At the B2GP-PLYP-D3(BJ)//ωB97X-D3(BJ) level, the gas-phase dissociative electron attachment e⁻ + MePO3H2 → CH2P(O)(OH)2 + H⁻ (parent molecule: methylphosphonic acid) (remark: not checked against measurements) shows a thermochemical threshold at 0 K of 3.82 eV.